First-principles data

According to optB88-vdW//rev-vdW-DF2, bond cleavage in N2H4* yielding NH2NH* and H* on the (0001) facet of Ru after preadsorption of 1.9 C5H4Et per nm² (1.59 nm² of surface per periodic cell) (remark: the same calculation in rev-vdW-DF2 missed its lab check on clean surfaces' barriers; the clean surface's cell may differ in width) has an energy of the transition state less that on the clean surface, both relative to the gas of 0.53 eV.